DFT results

Task: estimate the LDA result for a CaTiO₃-based perovskite alloy with 2 La on the Ca sublattice and 2 Al on the Ti sublattice per 8 formula units (one SQS realization, zero-stress geometry, s.g. P1, a ≤ b ≤ c in pseudocubic notation) (remark: the same calculation in r2SCAN+rVV10 missed its lab check; the perovskite cell's tilts and polarity may come from its cation order; the cell is polar, so this may be a frozen ferroelectric's response).
Answer: soft-mode frequency along the a axis 97 cm^-1, soft-mode wavenumber along b 113 cm^-1, frequency of the soft mode polarized along c 143 cm^-1, soft-mode fraction of the ionic dielectric constant along a 0.14, b-axis soft-mode contribution normalized to the b-axis ionic dielectric constant 0.22 and c-axis soft-mode contribution normalized to the c-axis ionic dielectric constant 0.11

Q: What does RPBE//rev-vdW-DF2 give for the (331) facet of platinum dialuminide (Fm-3m) (outer planes as cut: Pt/Al/Al/Pt at depths of 0.0/0.3/1.0/1.4 Å) (remark: not checked against measurements)?
A: The work function φ is 4.26 eV.

Task: estimate the PBEsol result for the band of the twist of SiH2 bonded to two Si (mixed with the rock of SiH3 bonded to Si; one mode per cell) at the reacting site before the step Si2H5* → SiH* + SiH4(g) (at two bonded surface atoms (Si-Si2H5 and Si-H)) on otherwise H-terminated Si(110) (simulation cell of 1.3 nm²) (remark: not checked against measurements; rough, from few k-points).
Answer: IR intensity per cell summed over both in-plane directions 28 km/mol

Q: What does harmonic transition-state theory on r²SCAN+rVV10//rev-vdW-DF2 give for the fragmentation of surface-bound SiH₃SiHSiH₃ into SiH₃SiH and SiH₃ adsorbates on ZrSi₂(021) (Si as the terminating layer, unit cell edges c < a < b) (remark: the same calculation in rev-vdW-DF2 missed its lab check on barriers; a bond is so stretched that an adsorbate may be little more than its pieces; an earlier saddle may be higher)?
A: The log10(k_rev/s⁻¹) at 300 °C, per site at unit coverages is 1.4.

Task: estimate the PBE0-D3(BJ) on r²SCAN+rVV10 geometries result for the reaction Zr-O + H2O → Zr-OH + H-O of one molecule with one Zr-O bond in ZrSiO₄ (amorphous) (breaking one 2.07 Å bond, chosen for its low saddle-point energy, between an attacked Zr with 5 O ligands and a leaving O linking 3 Zr at 99° and 155° to the bond) (remark: the same calculation in r2SCAN+rVV10 missed its lab check on reaction energies; a learned potential made the glass; other bonds change too; the search is unsure in glasses with a metal; the attacked bond doesn't fully break).
Answer: product-state energy with the free molecule plus empty glass as the zero of energy (negative = more stable) -1.12 eV

Q: What does RPBE ΔSCF on r²SCAN+rVV10 geometries give for a C atom (bonded to 3 H and C) of intact adsorbed EtCOOH on NiAl(110) (clean surface) (adsorbed at a surface density of 1.08 × 10¹⁴ per cm²) (remark: its lab check passed, but had no case like this; the hole is probably overscreened in this small cell; a charge-transfer final state, so the main line may lie higher)?
A: The C 1s core-level binding energy relative to E_F (calibrated against one experimental peak) is 286.07 eV.

Q: What does PBEsol ΔSCF on HSE06 geometries give for an O atom (bonded to 2 Si at 1.65 to 1.66 Å with an angle of 142°; 1.7 Å from the defect's centre; 0.1 Å into the amorphous SiO2 from the Si/SiO2 interface at the channel's upper face) at a Si dangling bond (backed by two Si and one O) (charge 0; spin moment 1 μB; 0.4 Å into the Si from the Si/SiO2 interface at the channel's upper face) in a stack of (001) silicon with HfO₂ over a nitrogen-containing SiO₂ interlayer (remark: atoms' shifts narrowly missed their lab check; one small model of the interface)?
A: The initial-state part of the O 1s shift (relative to the mean line inside the amorphous SiO2 on the channel's upper face without the defect) is 0.19 eV and the final-state (screening) part of the O 1s shift (relative to the mean line inside the amorphous SiO2 on the channel's upper face without the defect) is -1.08 eV.

Q: What does r²SCAN+rVV10 give for the band of the bend of OH bonded to two Hf (the lower in wavenumber of 2 such; 2 modes per cell) at the reacting site before the step O-H* + MoO2Cl2 → O-MoO2Cl* + HCl on hydroxylated monoclinic HfO2(-111), with 2.3 terminal OH and 2.3 bridging OH per nm² (1.3 nm² cell) (remark: such values missed their lab check in r2SCAN+rVV10)?
A: The intensity-weighted band center in the harmonic approximation is 936 cm^-1 and the ν̃_harm with H replaced by ²H is 679 cm^-1.

Task: estimate the RPBE//rev-vdW-DF2 result for the reaction AlH2(EtCp)* → AlH(EtCp)* + H* on Al-terminated RuAl(100) (remark: this method puts whole depositions too far uphill).
Answer: energy change of the surface reaction, each species adsorbed on its own 0.65 eV

Task: estimate the B2GP-PLYP-D3(BJ)//ωB97X-D3(BJ) result for the gas-phase dissociative ionization e⁻ + HfCp2F → HfCpF⁺ + Cp + 2 e⁻ (remark: not checked against measurements).
Answer: thermodynamic threshold (T = 0 K) 11.11 eV

Task: estimate the ωB97M(2)//PBE0-D3(BJ) result for the gas-phase reaction GaCl2(NHMe) → GaHCl2 + HN=CH2 (remark: not checked against measurements).
Answer: ΔH^‡(298 K), single step 186.8 kJ mol⁻¹

Task: estimate the PBEsol result for a single Ru adatom on two layers of pseudomorphic Ni on Cu(100) (remark: the added element's arrangement is assumed).
Answer: shortest interatomic distance to Ni at the equilibrium adsorption site (lowest in energy) 2.34 Å, vertical distance above the outermost atom of the clean surface, at the minimum-energy site 1.48 Å, q_Bader at the most stable adsorption site -0.02 e and adatom local spin magnetic moment, magnitude, by Hirshfeld analysis at the energetically most favourable site 1.95 μB

Task: estimate the ωB97M-V//r²SCAN+rVV10 result for the reaction O-H* + SiH(NMe2)3 → O-SiH(NMe2)2* + HNMe2 (first ligand exchange) on hydroxylated α-Al₂O₃ substrate, (0001) face, bridging OH site density 15.3 nm⁻² (surface supercell of 1.37 nm²) (remark: r2SCAN+rVV10 missed its lab check on barriers).
Answer: apparent activation energy (TS relative to the separated reactants) 0.60 eV and ΔE‡_rev (adsorbed products) 1.81 eV

Task: estimate the harmonic transition-state theory on rev-vdW-DF2 result for Si₂* dissociation to 2 Si* on Ru(10-15) (remark: this method missed its lab check on barriers).
Answer: log10(k_rev/s⁻¹) at 300 °C, per site at unit coverages 4.4

Q: What does PBE0-D3(BJ) give for the gas-phase reaction Al(OEt)3 + NH3 → Al(NH2)(OEt)2 + EtOH (remark: not checked against measurements)?
A: The ΔrH(298 K) is 42.1 kJ mol⁻¹ and the ΔS of reaction at T = 298 K and p = 1 bar is 34 J/(mol K).

Task: estimate the r²SCAN result for a Si vacancy in Ru₂Si (Pnma) (remark: not checked against measurements; its lowest form is Ru vacancy plus Ru on Si's site).
Answer: migration volume along a 0.8 Å^3, harmonic transition state theory (hTST) attempt frequency for jumps along a 820 THz and magnitude of the unstable-mode frequency at the saddle point along the a direction 4.4 THz